Calculated properties

AM05 gives Pb2ZrO (Cmmm) a density of states within about 0.2 eV of the Fermi level of 0.621 states/eV per atom.